r²SCAN predicts that KFeAlH6 in P312 has an EFG tensor eigenvalue Vzz for K of -3.31 ×10²¹ V/m², an electric field gradient asymmetry η at the potassium nucleus of 0.00, a magnitude of the K quadrupole coupling constant of 4.83 MHz, a highest zero-field quadrupole resonance frequency of the K nuclei of 2.41 MHz, an EFG tensor eigenvalue Vzz for Fe of 3.49 ×10²¹ V/m² and an electric field gradient asymmetry η at the iron nucleus of 0.00.

r²SCAN predicts that SrO2 in C2/c has an elastic constant C11 of 147 GPa, an elastic constant C12 of 59.3 GPa, an elastic constant C13 of 69.0 GPa, an elastic constant C22 of 94.1 GPa, an elastic constant C23 of 28.8 GPa and an elastic constant C33 of 115 GPa.

r²SCAN predicts that monoclinic Y2CuGa in P2_1/m has a magnitude of the Ga quadrupole coupling constant of 12.1 MHz and a highest zero-field quadrupole resonance frequency of the Ga nuclei of 6.69 MHz.

r²SCAN predicts that orthorhombic La12Pd5In in Immm has a number of electrons in occupied 5s states per In atom of 1.2, an occupied In 5s band center relative to the Fermi level of -5.36 eV, a number of electrons in occupied 5p states per In atom of 2.3 and an occupied In 5p band center relative to the Fermi level of -1.28 eV.

r²SCAN predicts that orthorhombic Sc4NSe3 in Cmmm has an ε2^inter(3 eV) of 4.7 and an ε2^inter(5 eV) of 8.8.

r²SCAN+U predicts that tetragonal AgCoAsO4 in I-4 has a magnitude of the O quadrupole coupling constant of 7.39 MHz and a highest zero-field quadrupole resonance frequency of the O nuclei of 2.13 MHz.

r²SCAN+rVV10 gives monoclinic Cs2Ba2USe6 in C2/m an EFG tensor eigenvalue Vzz for Cs of -6.71 ×10²¹ V/m², an electric field gradient asymmetry η at the cesium nucleus of 0.63, a magnitude of the Cs quadrupole coupling constant of 0.557 MHz, a highest zero-field quadrupole resonance frequency of the Cs nuclei of 0.114 MHz, an EFG tensor eigenvalue Vzz for Ba of 6.11 ×10²¹ V/m² and an electric field gradient asymmetry η at the barium nucleus of 0.28.

r²SCAN gives tetragonal AcAg2Ge2 in I4/mmm a mean imaginary dielectric constant ε₂ due to interband transitions at wavelengths of 800 to 2500 nm of 25.

r²SCAN+rVV10 predicts that Sr2InGeSe5 in Cmc21 (remark: metallic, and in good metals electrons carry most of the heat) has a K/μ of 2.00, a longitudinal wave speed cL of 3.73 km/s, a transverse acoustic velocity of 2.05 km/s, a vm of 2.28 km/s, a TD of 228 K and a κph,min of 0.49 W/(m·K).

r²SCAN+U gives monoclinic Ba2MnSi2O7 in C2/c a VB1–VB2 splitting in the spin channel of the VBM of 0.17 eV.

r²SCAN gives Zr3CoAl3Sn2 in P-62m a shear modulus G of 63.6 GPa, a tensile modulus of 160 GPa, a Poisson's coefficient ν of 0.26, a crystallographic density Dx of 6.34 g cm⁻³, an inverse volume compressibility of 111 GPa and a universal elastic anisotropy index of 0.45.

r²SCAN predicts that WCrMn in Imma has a ρλ along the worst axis of 15.5 ×10⁻¹⁶ Ω m².